## ScCr2Ge2 in I4/mmm, -1.5% biaxial strain in the (001) plane
DFT-LDA results
theoretical band gap: 0.00 eV

## C2 Cr1 N2 Ni5 in Cm, No. 8
GGA-PBEsol results
theoretical band gap: 0.00 eV

## Ta3CaN in Cmcm
HSE06 hybrid DFT results
theoretical band gap: 0.00 eV

## Cu1 Ga3 Y2 Zn4 in P-4m2, No. 115, (100) plane strained biaxially by +2%
HSE06 hybrid DFT results
theoretical band gap: 0.00 eV